First-principles data

When CrCo7 (space group P-6m2) is calculated with DFT-r2SCAN, the interband part of Im ε(ω) at a photon energy of 0.5 eV is 78, the interband part of Im ε(ω) at a photon energy of 0.75 eV is 58, the interband part of Im ε(ω) at a photon energy of 1 eV is 50, the interband part of Im ε(ω) at a photon energy of 1.25 eV is 51, the interband part of Im ε(ω) at a photon energy of 1.5 eV is 53 and the interband part of Im ε(ω) at a photon energy of 2 eV is 42.
We ran r2SCAN+U shifted to the HSE06 gap on Ac₄NiGa₃O₁₂ (space group I4/mmm) and found that its RI (long-wavelength limit) is 2.20, its high-frequency dielectric constant ε_∞ is 4.85, its refractive index n (λ = 589 nm) is 2.50, its long-wavelength Δn is 0.134, its birefringence at 589 nm is 0.180 and its energy at which direct absorption first reaches 1 per micrometre is 2.07 eV.
We ran DFT-r2SCAN on Sc6Pt2O (space group P21/c) and found that its ω_p is 1.18 eV, its v_F,rms is 1.92 ×10⁵ m/s, its ρ·λ is 71.7 ×10⁻¹⁶ Ω m², its smallest principal plasma frequency is 0.89 eV, its max. plasma freq. is 1.39 eV and its ρ × λ (best axis) is 53.5 ×10⁻¹⁶ Ω m².
We ran DFT-r2SCAN on Y₅As₄S (space group I4/m) and found that its interband part of Im ε(ω) at a photon energy of 0.5 eV is 1.8, its interband part of Im ε(ω) at a photon energy of 0.75 eV is 0.70, its interband part of Im ε(ω) at a photon energy of 1 eV is 0.40, its interband part of Im ε(ω) at a photon energy of 1.25 eV is 0.18, its interband part of Im ε(ω) at a photon energy of 1.5 eV is 0.54 and its interband part of Im ε(ω) at a photon energy of 2 eV is 6.2.